Computed values

Calculations on C24H12Cl4FeO10S8 (space group C2/m) with r2SCAN+rVV10 yield a net magnetization of 0.065 T and a degree of spin polarisation at the Fermi energy of -68 %.

With HSE06, we obtain for C$_7$H$_6$Br$_2$N$_4$Zn (space group P2$_1$/c) a calculated lowest direct bandgap of 4.23 eV and a bandgap calculated with spin–orbit coupling (SOC) of 4.16 eV.

With HSE06, we obtain for GaS$_5$Y$_7$ (space group Cmcm) a calculated band gap E$_g$ of 0.00 eV.

With r²SCAN, we obtain for Mn5S8 (space group F-43m) a heat of formation of -0.85 eV per atom.

Calculations on Au$_3$Bi$_4$Pd (space group Pmm2) with r²SCAN yield a hyperbolic bandwidth of 0.00 eV and an average interband ε₂ between 800 and 2500 nm of 43.

Experimentally, O14Pb3TeV2Zn3 (cheremnykhite) has a refractive index of 1.997 (at 589 nm, greatest principal value). With r2SCAN shifted to the HSE06 gap, we obtain for dugganite-type O$_{14}$Pb$_3$TeV$_2$Zn$_3$ a n$_{⊥c}$ (λ = 589 nm) of 2.09 and an index of refraction for c-polarized light (589 nm) of 2.10.

With r2SCAN + SOC, we obtain for AsO$_8$VY$_2$ (space group I$\bar{4}$m2) an electronic band gap at the r2SCAN+SOC level of 3.84 eV.

Calculations on Y6Mg5Al (space group Cmmm) with r²SCAN yield an electron occupation of the 4d subshell per yttrium atom of 2.4, a normalized first moment of the occupied Y 4d projected density of states about E$_F$ of -1.16 eV, an electron occupation of the 3p subshell per aluminum atom of 2.7 and a normalized first moment of the occupied Al 3p projected density of states about E$_F$ of -1.68 eV.